Computed values

## initially bare Ge(100), with buckled dimers (p(2×2)), after adsorbing 3.1 N per nm², 1.28 nm² cell
r²SCAN+rVV10 results
remark: a rebuilt layer, which a real surface needn't reach
mean net Bader charge on added N coordinated to 3 Ge and lying more than 0.6 Å below at least one of them: -1.55 e
mean N–Ge bond distance for added N coordinated to 3 Ge and lying more than 0.6 Å below at least one of them: 1.885 Å

## gas-phase reaction [Lu(OiPr)3]2 → 2 Lu(OiPr)3
r²SCAN-D4//PBE0-D3(BJ) results
remark: not checked against measurements
dissociation enthalpy (T = 298 K): 315.2 kJ/mol

## hexagonal Ti2PbC in P63/mmc, No. 194
r²SCAN + SOC + Boltzmann transport results
remark: the same calculation in r2SCAN missed its lab check
a-axis electron mean free path at 295 K, ρλ/ρph: 6.17 nm
electron mean free path λ along c at 295 K, from the ρλ product and the phonon-limited resistivity: 5.17 nm
current-weighted electron MFP along a at 295 K: 6.75 nm
c-axis electron mean free path at 295 K (current-weighted average): 5.80 nm

## fluorine interstitial defect in amorphous In-Ga-Zn oxide of metal composition In:Ga:Zn = 1:4:1, defect charge -1, fluoride anion with Ga–F and Zn–F bonds of 1.90 and 2.01 Å, respectively
r²SCAN results
remark: a learned potential made the glass
highest harmonic LVM wavenumber of the defect in a rigid host: 451 cm^-1
QTAIM charge of that F atom: -0.80 e